Q: What does DD-PBE0 give for H at an interstitial site in amorphous In-Ga-Zn oxide (In:Ga:Zn = 2:1:2 at. ratio) (161-atom sample no. 5, Fermi level at the conduction band minimum, against ½H2) (remark: a learned potential made the glass; the activation energy is too high, to judge by measurements)?
A: The formation energy of the most stable site plus percolation barrier for migration, charge +1 is 0.42 eV.